First-principles data

a learned potential predicts that a-Se-S-Sb-Ge (30.1 at.% S, 25 at.% Sb and 8 at.% Ge, balance Se) has a mass density of 4.296 g cm⁻³ and an atomic density of 34.49 atoms/nm³.
r2SCAN with HSE06's shift gives amorphous As49Ge20S31 (remark: a learned potential made the glass; this method failed a lab check: Tauc gap, between like materials) a calculated Tauc-plot optical bandgap of 1.14 eV.